I8BrCl3 (No. 1), biaxially strained by -0.75% in the (100) plane
functional: HSE06+D3(BJ)
remark: without LO-TO splitting
ω_max(Γ): 341 cm⁻¹

Pt5Cd (No. 12)
functional: r2SCAN
N(E) within ~0.2 eV of EF: 1.004 states/eV per atom

GaAl4N2As3 (No. 160), biaxially strained by +1.5% in the (0001) plane
functional: r2SCAN
remark: without LO-TO splitting
ω_max(Γ): 720 cm⁻¹

Zr3RuPt2 (P4/mmm)
functional: r2SCAN
N(E) within ~0.4 eV of EF: 0.702 states/eV per atom
maximum zone-centre phonon frequency ω_max of the modelled cell: 222.4 cm⁻¹

InMnVF6 (P312)
functional: rMGGAC
highest spin moment of any atom: 4.619 μ_B

In2GaAlAs3P (Cm), +2% biaxial strain in the (001) plane
functional: MACE-MPA-0+D3(BJ) (machine-learned potential)
strain energy: 5.508 meV per atom
mean in-plane stress (negative in compression): 1.773 GPa

D022 VNi3, biaxially strained by -1.5% in the (001) plane
functional: HSE06
theoretical bandgap energy: 0.0 eV

La2AuAl7 (No. 115)
functional: HSE06
remark: doubtful: it includes the strain energy of another functional's geometry
formation energy per atom: -0.5 eV per atom

Mn2CoAl (F-43m), +0.5% uniaxial strain along [001]
functional: HSE06
highest spin moment of any atom: 3.752 μ_B
strain energy: 0.087 meV per atom
uniaxial stress (tension positive): 0.515 GPa

MgPbSSe (No. 12)
functional: PET-OMAD-S+D3(BJ) (machine-learned potential)
average volume per atom: 22 Å3/atom

ScAsS3Se (No. 1), lattice parameters set to GaAsS3Se values
functional: PBEsol
lowest q = 0 optical phonon frequency ν_opt (minus sign if imaginary): 56.73 cm⁻¹
⟨ε∞⟩: 8.668
directionally averaged long-wavelength refractive index: 2.944

CuAlSnS4 (No. 82)
functional: MACE-MPA-0 (machine-learned potential)
lowest q = 0 optical phonon frequency ν_opt (minus sign if imaginary): 82.14 cm⁻¹